Calculated properties

## Ti2VP3O14 in R-3
r2SCAN+U results
enthalpy of formation: -2.7 eV atom⁻¹

## monoclinic Al23GdO48Si6 in Pm
DFT-r2SCAN results
enthalpy of formation: -3.2 eV atom⁻¹

## Mg2PdGeO6 in R3
r2SCAN+rVV10 results
enthalpy of formation: -2.0 eV atom⁻¹

## hexagonal YCuSi (yttrium copper silicide) in P63/mmc
DFT-r2SCAN results
enthalpy of formation: -0.7 eV atom⁻¹

## hexagonal Ba3VSe5 (barium vanadium selenide) in P63/mcm
r2SCAN+rVV10 results
enthalpy of formation: -1.9 eV atom⁻¹

## RhPtAs in Fm-3m
r2SCAN+rVV10 results
enthalpy of formation: -0.3 eV atom⁻¹

## Hg2O7Sb2 pyrochlore
SCAN results
enthalpy of formation: -1.1 eV atom⁻¹

## rhombohedral Bi8Mo7S14Se12 in R3
r2SCAN+rVV10 results
enthalpy of formation: -0.7 eV atom⁻¹